First-principles data

Within scalar-relativistic r2SCAN, an isolated neutral Be–Pt atom pair (lowest electronic state found, spin-unrestricted) is found to have a net number of unpaired spins (0.15 Å apart) of 2, a net number of unpaired spins (0.2 Å apart) of 2, a net number of unpaired spins (0.25 Å apart) of 2, a net number of unpaired spins (0.3 Å apart) of 0.00, a net number of unpaired spins (0.35 Å apart) of 0.00 and a net number of unpaired spins (0.4 Å apart) of 0.00.

atomic O adsorbed on GaAs(110), with one OH on each top Ga and one H on each top As (coverage 0.74 per nm²) was studied in r2SCAN+rVV10 (remark: the surface is metastable, as it has a lower form; at best metastable, as a reacted form is lower in r2SCAN+rVV10; a bond of the surface opens), where its deformation energy of the surface equals 1.07 eV, its interaction energy of the deformed adsorbate and surface equals -5.50 eV, its nonlocal dispersion term of the adsorption energy equals -0.09 eV, its zero-point energy change on adsorption equals 0.08 eV and its highest harmonic wavenumber of the adsorbate equals 796 cm-1.